Computed values

ThCuPO (space group P4/nmm) / DFT (r2SCAN) / magnetization M 0.00 Bohr magnetons per atom
Rb2P3 (space group Fmmm) / LAK / magnetization M 0.00 Bohr magnetons per atom
Re2SiN3 (space group P-3m1) / DFT (r2SCAN) / magnetization M 0.00 Bohr magnetons per atom
K3NbSe4 (space group I-43m) / r2SCAN+rVV10 / magnetization M 0.00 Bohr magnetons per atom
ThMoPd6 (space group P63/mmc) / DFT (r2SCAN) / magnetization M 0.32 Bohr magnetons per atom
ThSeS (space group Pnma) / r2SCAN+rVV10 / magnetization M 0.00 Bohr magnetons per atom
Li2AlCrS4 (space group R-3m) / DFT-PBE / magnetization M 0.00 Bohr magnetons per atom
S2O3F4 (space group P1) / r2SCAN+D4 / magnetization M 0.00 Bohr magnetons per atom
LuSbO4 (space group I41md) / DFT (r2SCAN) / magnetization M 0.00 Bohr magnetons per atom
Hg2Co3O7 (space group Cm) / DFT (r2SCAN) / magnetization M 0.08 Bohr magnetons per atom
CsMoF4 (space group P1) / DFT (r2SCAN) / magnetization M 0.00 Bohr magnetons per atom
Sr2SiSe4 (space group P21/c) / HSEsol / magnetization M 0.00 Bohr magnetons per atom